Computed values

HSE06 on r2SCAN geometries predicts that interstitial Co at the Lomer edge dislocation in Ge [Fd-3m] (Burgers vector 1/2⟨110⟩, line along ⟨110⟩, glide plane (001), core structure: 5/7 ring, one defect per 16.1 Å of line) (remark: not checked against measurements; an electronic state is unsure; the crystal between the cell's cores is strongly sheared) has a most stable charge state (at the core, Fermi level 12% of the way up the gap) of 1 e and a most stable charge state (in the bulk, Fermi level 12% of the way up the gap) of 1 e.
r2SCAN+rVV10//rev-vdW-DF2 predicts that incoming H atom adsorbed on Mo(110) with 1.1 C6H6 per nm² already on the surface (1.75 nm² cell) (remark: the same calculation in rev-vdW-DF2 missed its lab check on clean surfaces) has a formation energy (against H2(g)) of -0.83 eV.
PBEsol gives randomly placed Os vacancies in OsAl [Pm-3m] (6.1 per 100 lattice sites, or 12% of the Os sites) a typical distance from Os to the nearest Os of 2.93 Å, a typical distance from Os to the nearest Al of 2.56 Å and a typical distance from Al to the nearest Al of 2.90 Å.
r2SCAN with spin–orbit coupling predicts that Sc2RuIn [P4/mmm, tetragonal] (remark: not checked against measurements) has a ballistic conductance per area (across the (001) plane) of 0.473 ×10¹⁵ S/m², a ballistic conductance per area (across the (100) plane) of 0.304 ×10¹⁵ S/m², a ballistic conductance per area (across the (110) plane) of 0.341 ×10¹⁵ S/m², a ballistic conductance per area (across the (101) plane) of 0.378 ×10¹⁵ S/m², a ballistic conductance per area (across the (111) plane) of 0.380 ×10¹⁵ S/m² and a ballistic conductance per area (mean over all planes) of 0.410 ×10¹⁵ S/m².
PBEsol predicts that a rutile (110) TiO2/ZrO2 SL (2 and 1 cation planes in turn, stress-free, space group P-1) (remark: not checked against measurements; the rutile cell can't hold a distortion that may lower it) has a lowest zone-center optical phonon (36-atom cell, no LO-TO splitting) of 50 cm-1 and a highest zone-center optical phonon (36-atom cell, no LO-TO splitting) of 826 cm-1.
LDA gives wurtzite AlN alloyed with Ca and Zr at 16.7% and 16.7% of the cation sites, respectively ((0001) film at -3% biaxial strain, one quasi-random Al32Ca8Zr8N48 cell) (remark: not checked against measurements) a lattice constant a of 3.187 Å and a lattice constant c of 5.254 Å.
HSE06 predicts that a pair made of substitutional F on the O site and substitutional N on the O site in monoclinic Ga2O3 (charge +1, spin 1/2, on the O site with 3 Ga at a mean 1.91 Å and the O site with 3 Ga at a mean 1.87 Å, about C1 symmetry, nucleus: F with 2 Ga at 1.92 to 2.17 Å, part of the defect, 2.89 Å from the atom with the most spin) (remark: in a test radical the isotropic part was over 25% off the all-electron value) has an isotropic ¹⁹F hyperfine coupling a of -3.50 MHz and an axial ¹⁹F hyperfine coupling b (A∥ = a + 2b) of 6.25 MHz.
HSE06 gives an O vacancy (charge +1; the missing O was bonded to 2 In, 1 Ga and 1 Zn; nearest metals Ga at 1.6 Å, In at 2.2 Å, In at 2.3 Å, Zn at 2.6 Å and Ga at 3.2 Å) in amorphous In-Ga-Zn oxide (In:Ga:Zn = 3:1:1) (remark: not checked against measurements; a learned potential made the glass; the structure isn't a minimum in HSE06; it may ionize in a larger cell) an energy relative to the mean of the two neighbouring charge states (positive if this form is never stable) of 0.96 eV.
r²SCAN gives an O atom (bonded to 1 Ga and 2 Zn; 3.02 Å from the defect) at an O vacancy (charge +2; the missing O was bonded to 2 Ga and 1 Zn; nearest metals Ga at 2.3 Å, Ga at 2.8 Å, Zn at 3.4 Å and In at 4.0 Å) in low-density non-crystalline InGaZnO4 (mass density 5.24 g/cm³) (remark: such values missed their lab check; a learned potential made the glass) a quadrupole coupling C_Q of ¹⁷O of 4.76 MHz and a field-gradient asymmetry η of 0.38.
r2SCAN+rVV10 gives GaMe3 adsorbed on bare hexagonal La2O3(0001) (coverage 0.83 per nm², intact) a shortest bond from adsorbate C to surface La of 3.08 Å, a shortest bond from adsorbate Ga to surface O of 1.97 Å and a largest change in Ga-C bond length on adsorption of 0.044 Å.
rev-vdW-DF2 predicts that the band of the bend of GeH bonded to two Si (the lower in wavenumber of 2 such; one mode per cell) at the reacting site after the step Cl* + H* → HCl(g) (with both atoms from the first of two neighbouring top atoms that aren't dimerised (SiH-Cl and GeH-H); each site atom also has an outer H) on Si(001)-(2×1) surface terminated with hydrogen except at the reaction site (2.4 nm² cell) (remark: the product may have lower forms) has a harmonic wavenumber of 459 cm-1.
optB88-vdW//rev-vdW-DF2 predicts that *CH3CCHC(CH2)O → *CH3CCHCCH2 + *O on NiSi2(111) (Si-terminated) (remark: not checked against measurements) has a reaction energy (each species adsorbed separately) of 0.04 eV.